Simulation summary

[r²SCAN+rVV10] β-Ga2O3(010), hydroxylated, terminal OH 5.8 nm⁻², bridging OH 5.8 nm⁻², reaction O-GaEt2* + O3 → O-GaEt(OOOEt)* (oxidant's insertion; following O-H* + GaEt3 → O-GaEt2* + C2H6; the grafted Ga is bonded to one O and one OH of the surface), 1.37 nm² slab cell: Ga-O bond length of the newly formed bond in the product = 1.91 angstrom, C-O bond length of the newly formed bond in the product = 1.45 angstrom